Simulation summary

compound & space group & theory & remark & formation energy [eV per atom] \\
\hline
Ca2InSn & P4/mmm & PET-OMat-S (machine-learned potential) & - & -0.56 \\
TiTa & P4/mmm & MACE-MPA-0 (machine-learned potential) & doubtful: it relaxed to a cell whose proportions differ from the given one's by over 8% & 0.11 \\